First-principles data

Within hybrid DFT (HSE06), MgSc3Ag2 (P4/mmm) (same cell size and shape as MgSc3Pd2) is found to have a density of states within about 0.2 eV of the Fermi level of 0.615 states/eV per atom. Ag2CdPbO4 (I-42m) was studied in DFT-PBEsol, where its density of states within about 0.2 eV of the Fermi level equals 0.328 states/eV per atom. WMn2Pt (P4/mmm) was studied in DFT-PBEsol, where its density of states within about 0.2 eV of the Fermi level equals 0.779 states/eV per atom, its mean Fermi velocity equals 3.804 10⁵ m/s, its spin polarisation near the Fermi level equals -33.31 %, its shear modulus (Hill average) equals 156.3 GPa, its Young's modulus (Hill average) equals 396.9 GPa and its elastic constant C11 equals 416.4 GPa. ZrHf3N4 (I4/mmm) was studied in DFT-PBEsol, where its density of states within about 0.2 eV of the Fermi level equals 0.300 states/eV per atom, its shear modulus (Hill average) equals 163.5 GPa, its Young's modulus (Hill average) equals 410.9 GPa, its elastic constant C11 equals 611.4 GPa, its elastic constant C12 equals 116.5 GPa and its elastic constant C13 equals 115.1 GPa. Within DFT-PBEsol, SrFeCoSi2 (I-4m2) is found to have a density of states within about 0.2 eV of the Fermi level of 0.612 states/eV per atom, a shear modulus (Hill average) of 70.01 GPa, a Young's modulus (Hill average) of 165.4 GPa, an elastic constant C11 of 216.7 GPa, an elastic constant C12 of 66.17 GPa and an elastic constant C13 of 48.17 GPa. Within hybrid DFT (HSE06), MgScRuCu (F-43m) is found to have a density of states within about 0.2 eV of the Fermi level of 0.231 states/eV per atom and a mean Fermi velocity of 5.786 10⁵ m/s. BeAg2SnTe4 (I-42m) (under +1.5% shear between [100] and [001]) was studied in MS-B86bl, where its density of states within about 0.2 eV of the Fermi level equals 0.143 states/eV per atom. Within DFT-PBEsol, BaPtZn (P63/mmc) (remark: doubtful) is found to have a density of states within about 0.2 eV of the Fermi level of 0.502 states/eV per atom. Ba2IrCu (R3m) (+1.5% (0001) biaxial strain, out-of-plane dimension fixed) was studied in hybrid DFT (HSE06), where its density of states within about 0.2 eV of the Fermi level equals 0.349 states/eV per atom, its energy relative to the unstrained cell equals 4.535 meV/atom and its mean in-plane stress, positive in tension equals 1.311 GPa. Within DFT (LDA), W2NbC2Si (Cm) is found to have a density of states within about 0.2 eV of the Fermi level of 0.531 states/eV per atom. Ti2TaCu6 (P6/mmm) was studied in DFT-PBEsol, where its density of states within about 0.2 eV of the Fermi level equals 0.491 states/eV per atom, its shear modulus (Hill average) equals 76.72 GPa, its Young's modulus (Hill average) equals 199.9 GPa, its elastic constant C11 equals 307.6 GPa, its elastic constant C12 equals 120.3 GPa and its elastic constant C13 equals 89.04 GPa. Within DFT (r2SCAN), La2PdIrGa4 (Amm2) is found to have a density of states within about 0.2 eV of the Fermi level of 0.570 states/eV per atom. PtAu (P4/nmm) was studied in HISS, where its density of states within about 0.2 eV of the Fermi level equals 0.440 states/eV per atom and its mean Fermi velocity equals 8.100 10⁵ m/s. Within DFT (r2SCAN), Y2AgSn (Fm-3m) is found to have a density of states within about 0.2 eV of the Fermi level of 0.849 states/eV per atom, a mean Fermi velocity of 2.726 10⁵ m/s, a shear modulus (Hill average) of 27.77 GPa, a Young's modulus (Hill average) of 73.78 GPa, an elastic constant C11 of 92.19 GPa and an elastic constant C12 of 61.21 GPa. Within TM, CdMgSe2 (P4/mmm) (on the lattice of CdMgS2) is found to have a density of states within about 0.2 eV of the Fermi level of 0.081 states/eV per atom. Si3C (R-3m) was studied in DFT-PBEsol, where its density of states within about 0.2 eV of the Fermi level equals 0.208 states/eV per atom. Within DFT (LDA), Zr3Ti3Ge2As (P-62m) (+2% biaxial strain in the (0001) plane, other dimensions held) is found to have a density of states within about 0.2 eV of the Fermi level of 0.408 states/eV per atom. Within DFT-PBEsol, Hf2PdSb3 (P-4m2) is found to have a density of states within about 0.2 eV of the Fermi level of 0.534 states/eV per atom. Pd2AuZn3 (P4/mmm) was studied in DFT-PBEsol, where its density of states within about 0.2 eV of the Fermi level equals 0.269 states/eV per atom, its shear modulus (Hill average) equals 40.45 GPa, its Young's modulus (Hill average) equals 111.8 GPa, its elastic constant C11 equals 203.2 GPa, its elastic constant C12 equals 120.8 GPa and its elastic constant C13 equals 150.0 GPa. NiSi (P213) (same cell size and shape as NiGe) was studied in HSEsol (remark: doubtful: the average over energy may be far from the value at the Fermi level itself, and can even change the other way), where its density of states within about 0.2 eV of the Fermi level equals 0.256 states/eV per atom. Hf3Si2 (P4/mbm) (-1% biaxial strain in the (001) plane) was studied in MS-PBEl, where its density of states within about 0.2 eV of the Fermi level equals 0.680 states/eV per atom, its energy relative to the unstrained cell equals 3.128 meV/atom and its mean in-plane stress, positive in tension equals -2.865 GPa. Within LDA (VWN), Sc3PdO (I4/mcm) is found to have a density of states within about 0.2 eV of the Fermi level of 0.934 states/eV per atom. Within vdW-DF-cx, Zr2P2O (C2/m) (-1% biaxial strain in the (100) plane) (remark: doubtful: the result may owe much to the strain of another method's geometry) is found to have a density of states within about 0.2 eV of the Fermi level of 0.176 states/eV per atom. VMo3 (Fm-3m) was studied in WC, where its density of states within about 0.2 eV of the Fermi level equals 0.549 states/eV per atom and its mean Fermi velocity equals 6.404 10⁵ m/s. Pd5InSe (P4/mmm) was studied in rSCAN, where its density of states within about 0.2 eV of the Fermi level equals 0.455 states/eV per atom. Within r²SCAN+D3(BJ), SnPtS2Te2 (P3m1) (+2% biaxial strain in the (0001) plane) is found to have a density of states within about 0.2 eV of the Fermi level of 0.285 states/eV per atom, an energy relative to the unstrained cell of 6.332 meV/atom and a mean in-plane stress, positive in tension of 1.741 GPa. Within hybrid DFT (HSE06), antiperovskite La3InO (Pm-3m) (ε_[110] = +1.5%, uniaxial) is found to have a density of states within about 0.2 eV of the Fermi level of 0.484 states/eV per atom, an energy relative to the unstrained cell of 1.630 meV/atom and a uniaxial stress, positive in tension of 1.394 GPa. 3R-TaSe2 (under 4 GPa) was studied in r²SCAN+rVV10, where its density of states within about 0.2 eV of the Fermi level equals 0.744 states/eV per atom and its mean Fermi velocity equals 2.923 10⁵ m/s. Within PBEsol+U+SOC, EuAs2O4I (P4/mmm) is found to have a density of states within about 0.2 eV of the Fermi level of 0.165 states/eV per atom, a largest spin moment on one atom of 5.922 μB and a largest orbital moment on one atom, in size of 0.690 μB. Within TPSS, LaCu2Ga (R-3m) is found to have a density of states within about 0.2 eV of the Fermi level of 0.716 states/eV per atom and a mean Fermi velocity of 4.146 10⁵ m/s. Within r²SCAN+SOC, ZrTaSeTe3 (P3m1) (+1% biaxial strain in the (0001) plane) is found to have a density of states within about 0.2 eV of the Fermi level of 0.491 states/eV per atom. Within HSEsol, SnGe4C (P3m1) is found to have a density of states within about 0.2 eV of the Fermi level of 0.143 states/eV per atom.